First-principles data

When Cd substituting for Cu in Ba2CuZn (P63/mmc) (1 in 8) is calculated with DFT (r2SCAN), the lattice constant a is 4.550 Å, the lattice constant c is 17.18 Å, the mean distance from the doped site to its 3 nearest neighbours is 2.749 Å and the change in volume per atom is 2.020 %.
We ran DFT (r2SCAN) on the point defect Ge_Sb in Y8Sb3Te4S (R-3m) (1 out of 6) and found that its lattice constant a is 8.581 Å, its lattice constant c is 21.33 Å, its mean distance from the doped site to its 6 nearest neighbours is 2.857 Å and its change in volume per atom is -0.805 %.
We ran DFT (PBEsol) on FePd5 (Cmmm) and found that its lattice constant a is 3.829 Å, its lattice constant b is 11.45 Å, its lattice constant c is 3.883 Å, its density is 11.47 g/cm³, its mean distance to the nearest neighbour is 2.673 Å and its shortest distance between two atoms is 2.666 Å.
We ran hybrid DFT (HSE06) on CsI2Br (Pnma) and found that its lattice constant a is 11.10 Å, its lattice constant b is 6.869 Å, its lattice constant c is 9.976 Å, its density is 4.074 g/cm³, its mean distance to the nearest neighbour is 3.044 Å and its shortest distance between two atoms is 2.808 Å.
We ran DFT (r2SCAN) on the point defect Pt_Pd in Ca3Pd4Al4 (I-42m) (1 out of 12) and found that its lattice constant a is 7.714 Å, its lattice constant c is 7.713 Å, its mean distance from the doped site to its 4 nearest neighbours is 2.502 Å and its change in volume per atom is -0.084 %.
We ran DFT (PBEsol) on a film, in (110) orientation, of YZr2Ga (with a thickness of about 8 Å, orientation given in the ordered crystal's own axes) and found that its lattice constant a is 4.151 Å, its lattice constant b is 10.47 Å, its mean distance to the nearest neighbour is 2.823 Å and its height between the outermost atoms is 7.594 Å.
As measured, ZnTiO3 (R3c) has a = 5.095, c = 13.718 Å (LiNbO3 type). When LiNbO3-type ZnTiO3 is calculated with DFT (r2SCAN), the lattice constant a is 5.083 Å and the lattice constant c is 13.75 Å.
When Zn substituting for Al in Zr3In2Al (P4/mmm) (1 in 4) is calculated with DFT (r2SCAN), the lattice constant a is 3.103 Å, the lattice constant c is 13.07 Å, the mean distance from the doped site to its 12 nearest neighbours is 3.005 Å and the change in volume per atom is -0.303 %.
When the point defect Te_Sb in In2Al2As3Sb (P3m1) (1 out of 4) is calculated with DFT (r2SCAN), the lattice constant a is 4.263 Å, the lattice constant c is 13.98 Å, the mean distance from the doped site to its 4 nearest neighbours is 2.800 Å and the change in volume per atom is 0.966 %.
We ran DFT (PBEsol) on TaRuCo (P63/mmc) and found that its lattice constant a is 4.210 Å, its lattice constant c is 5.254 Å, its density is 14.04 g/cm³, its mean distance to the nearest neighbour is 2.496 Å and its shortest distance between two atoms is 2.431 Å.
We ran DFT (r2SCAN) on the point defect B_S (6-fold site) in V3S4 (P63/m) (1 out of 16) and found that its lattice constant a is 8.984 Å, its lattice constant c is 3.255 Å, its mean distance from the doped site to its 6 nearest neighbours is 2.240 Å and its change in volume per atom is -1.643 %.
When the point defect Te_S (next to 5 Ag) in Ba2LaAg5S6 (C2/m) (1 out of 12) is calculated with DFT (r2SCAN), the lattice constant a is 14.19 Å, the lattice constant b is 4.281 Å, the lattice constant c is 11.35 Å, the mean distance from the doped site to its 5 nearest neighbours is 2.838 Å and the change in volume per atom is 2.603 %.